DFT results

When TaPt2SSe5 (space group P3m1) is calculated with r2SCAN+D3(BJ), the volume is 21.4 Å³/atom. We ran optB86b-vdW+U on NiO2 (space group P63mc) (+1.5% biaxial strain in the (0001) plane) and found that its volume is 9.8 Å³/atom.